Task: estimate the AK13 result for trigonal Cd3Zn3S5Se (P3m1, trigonal).
Answer: electron effective mass 0.27 m_e